Simulation summary

indium monotelluride in R3m, I at the Te position, site 3a: 0 0 0.49
functional: HSE06
(+/-) level relative to the valence band maximum: 0.79 eV
(+/-) level's depth below the conduction band minimum: 0.23 eV

Pt1 Rh2 Ti3 (110) surface in Cmmm, top layer a half-occupied layer of Pt, then Ti
functional: r2SCAN
surface formation energy: 2.38 J m⁻²

tin monoxide in Cmce
functional: r2SCAN+rVV10
energy of exfoliation: 24.4 meV/Å²
exfoliation energy per atom: 71 meV atom⁻¹
ionization potential (IP) of the isolated layer: 5.55 eV

Hg1 Se3 Zn2 in Cc, Zn self-interstitial, at the allowed chemical potentials that minimize its formation energy
functional: r2SCAN+rVV10 with HSE06 band edges
remark: further charges may be stable
midgap formation energy: 1.52 eV

CdAlSbTe in R3m, Cr on Al's site
functional: r2SCAN+rVV10 with HSE06 band edges
zero-phonon line energy E_ZPL for capture of an electron by the defect with charge 0: 0.93 eV
reorganization energy for electron capture by the q = 0 defect: 0.14 eV
mean phonon energy Eph for capture of an electron by the 0 charge state: 23 meV
S (Huang–Rhys, lower bound) for e⁻ capture at q = 0: 6.3
classical energy barrier to non-radiative electron capture by the defect in charge state 0: 1.08 eV
peak photon energy emitted if electron capture by the 0 charge state is radiative: 0.79 eV

In2 S1 Se2 in C2/m, antisite Se on the In sublattice, atomic position 4i: 0.12, 0, 0.44
functional: HSE06
remark: The perfect crystal gains by a distortion that a defect or a carrier set off in another calculation, so it is probably unstable at 0 K, and these numbers are for the undistorted form
(+/0) level relative to the valence band maximum: 1.10 eV
donor ionization energy (+/0): 0.89 eV
acceptor ionization energy (0/-): 1.17 eV
(0/-) level's depth below the conduction band minimum: 0.82 eV

zinc selenite in Pnma, Zn self-interstitial, at the allowed chemical potentials that minimize its formation energy
functional: r2SCAN with HSE06 band edges
remark: further charges may be stable
midgap formation energy: 4.61 eV

In6 Ir1 Sr1 (100) surface in Pmma, top layer 2 In, then In
functional: r2SCAN
work function: 4.45 eV